Calculated properties

## H/Si0.5Ge0.5(100)-(2×1) at a coverage of one H on each dimer atom, etch step (*Ge)(*GeH)(*Si)SiF + HF(g) → (*GeH)(*Si)SiF2 + *GeH (HF breaking the Si-Ge back bond), reacting Si initially bonded to F (1.61 Å), Si (2.36 Å), Ge (2.39 Å) and Ge (2.46 Å), breaking the 2.39 Å bond, cell area 1.22 nm²
r2SCAN+rVV10 results
remark: one random arrangement of the alloy
ΔZPE‡ (relative to the adsorbed state): -0.12 eV
ZPE correction to the transition-state energy relative to the separated reactants: -0.06 eV
ZPE(adsorbed reactant state) − ZPE(separated reactants): 0.06 eV
ZPE correction to ΔE_rxn (product relative to separated reactants): 0.01 eV